Calculated properties

Calculations on Ag2Ga2STe3 (C2) with DFT-PBEsol yield an electron effective mass m* of 0.06 mₑ.

With GLLB-SC, we obtain for a nanosheet of trigonal SnZnSSe (P3m1) (2 layers thick) an electron effective mass m* of 0.61 mₑ.

Calculations on a nanosheet of monoclinic In6TeS2Se3 (Cm) (2 layers thick) with HSE06+D3(BJ) yield an electron effective mass m* of 0.18 mₑ.

Calculations on LaBiTe (Pnma) with r2SCAN+SOC yield an electron effective mass m* of 0.44 mₑ.

With DFT (r2SCAN), we obtain for rhombohedral sodium silver fluoride NaAgF2 (R-3m) an electron effective mass m* of 0.98 mₑ.

Calculations on rhombohedral thallium manganese tin bromide Tl2MnSnBr6 (R-3) with DFT-PBEsol (remark: doubtful) yield an electron effective mass m* of 0.86 mₑ.

Calculations on a sheet of Sn3O4 (P21/c) (1 layer) with rev-vdW-DF2 yield an electron effective mass m* of 0.72 mₑ.

With revTPSS, we obtain for CaMg2S3 (P-3m1) an electron effective mass m* of 0.47 mₑ.

With DFT-PBEsol, we obtain for monoclinic lutetium niobium vanadium oxide Lu2NbVO8 (C2) an electron effective mass m* of 2.62 mₑ.

With r2SCAN+D3(BJ)-ATM, we obtain for tetragonal Ga4NAs2Sb (I-42m) an electron effective mass m* of 0.06 mₑ.

Calculations on triclinic FrGaSSe (P-1) with HLE16 yield an electron effective mass m* of 1.10 mₑ.

With DFT (LDA), we obtain for rhombohedral sodium silver iodide Na4AgI5 (R-3m) an electron effective mass m* of 0.27 mₑ.

Calculations on tetragonal InBN2 (I-42d) with DFT (LDA) yield an electron effective mass m* of 0.35 mₑ.

With hybrid DFT (HSE06), we obtain for tetragonal ordered In0.2Al0.8P (I-4) (remark: doubtful) an electron effective mass m* of 0.32 mₑ.

Calculations on tetragonal Bi2O2BrI (P4mm) with HSE06+D3(BJ) yield an electron effective mass m* of 0.35 mₑ.

With SOGGA11, we obtain for orthorhombic Mg2SbPO6 (Cmcm) an electron effective mass m* of 1.14 mₑ.